First-principles data

## O3≡Si• dangling bond near the SiO2/Si0.75Ge0.25(001) interface, with the Si0.75Ge0.25 pseudomorphically strained to Si, 3.6 Å into the amorphous SiO2 from interface 2, total charge 0, reaction: Si-H + H2S → Si-SH + H2
RPBE results
remark: one path at one site in one model; the products have a lower arrangement; not checked against measurements
final-state energy relative to the isolated neutral passivated site and gas-phase H2S: 0.50 eV